First-principles data

r2SCAN+rVV10 gives a lone aluminum adatom at an A step on Al(111) whose edge has copper in every second site (remark: the added element's arrangement is assumed) a step-foot site energy referenced to the terrace of -0.842 eV.

r2SCAN+rVV10 predicts that one In adatom at the A step of Ru(0001), the step with a square microfacet (remark: the slab's magnetism may be an artefact) has a step-foot site energy referenced to the terrace of -0.972 eV.